Calculated properties

1. chalcopyrite magnesium germanium diarsenide: PBEsol (remark: doubtful) direction-averaged optical dielectric constant 12.25, long-wavelength index of refraction (isotropic average) 3.500
2. HfThCl8 in I-4m2: PBEsol direction-averaged optical dielectric constant 4.237, long-wavelength index of refraction (isotropic average) 2.058, optical anisotropy Δn (n_e − n_o) -0.138
3. BeHgZn2S4 in R3m: r2SCAN direction-averaged optical dielectric constant 6.011, long-wavelength index of refraction (isotropic average) 2.452
4. Rb5NaH6 in P-62m: r2SCAN direction-averaged optical dielectric constant 2.737, long-wavelength index of refraction (isotropic average) 1.654, optical anisotropy Δn (n_e − n_o) 0.015
5. Sc2PbHfO6 in R3: AM05+U direction-averaged optical dielectric constant 5.395, long-wavelength index of refraction (isotropic average) 2.323, optical anisotropy Δn (n_e − n_o) -0.067
6. Mg2SiO4 (dimagnesium silicate) in Cmc21, +2.4% biaxial strain in the (001) plane: r2SCAN+D3(BJ) direction-averaged optical dielectric constant 3.115, long-wavelength index of refraction (isotropic average) 1.765; vs observed: unstrained Mg2SiO4 (forsterite): refractive index 1.67 (at 589 nm, single value for birefringent crystal)
7. ZrRuTe in F-43m: PBEsol (remark: doubtful) direction-averaged optical dielectric constant 17.21, long-wavelength index of refraction (isotropic average) 4.148
8. Cs2Rb2OIBr in I4mm: r2SCAN direction-averaged optical dielectric constant 2.732, long-wavelength index of refraction (isotropic average) 1.653
9. Rb2PdOSe in Imm2: r2SCAN+D3(BJ)-ATM (remark: doubtful: differences from other cells or methods may come from unequal k-meshes, smearings or other settings) direction-averaged optical dielectric constant 4.993
10. Mg2Cd4S3Se3 in P3m1, at 1.5 GPa: PBEsol (remark: doubtful) direction-averaged optical dielectric constant 5.950, long-wavelength index of refraction (isotropic average) 2.439
11. BAl3P3As in Pmm2: PBEsol (remark: doubtful) direction-averaged optical dielectric constant 9.741, lattice thermal conductivity (κ_xx + κ_yy + κ_zz)/3 at room temperature 23.24 W m-1 K-1, average κ_L at room temperature (isotopically pure) 23.33 W m-1 K-1, long-wavelength index of refraction (isotropic average) 3.121
12. AgNO3 (lunar caustic) in R-3c, +4.5% shear strain between [0001] and [11-20]: PBEsol direction-averaged optical dielectric constant 4.081, long-wavelength index of refraction (isotropic average) 2.020; vs observed: unstrained AgNO3 (Pbca): refractive index 1.729 (at 589 nm)
13. Ca2PAt in R-3m: PBEsol direction-averaged optical dielectric constant 6.710, long-wavelength index of refraction (isotropic average) 2.590, optical anisotropy Δn (n_e − n_o) -0.051
14. Na3HF2 in Immm, -1.6% uniaxial strain along [001]: HLE16 direction-averaged optical dielectric constant 1.834, long-wavelength index of refraction (isotropic average) 1.354
15. MgTiO3 (magnesium titanium trioxide) in Pm-3m: r2SCAN+D3(BJ) direction-averaged optical dielectric constant 5.539, long-wavelength index of refraction (isotropic average) 2.353, optical anisotropy Δn (n_e − n_o) 0.000; vs observed: MgTiO3 (geikielite (hexagonal), R-3): refractive index 2.19 (mean index)
16. ordered Mg0.25Cd0.75Se0.5S0.5 in Cmm2: r2SCAN direction-averaged optical dielectric constant 5.358, long-wavelength index of refraction (isotropic average) 2.315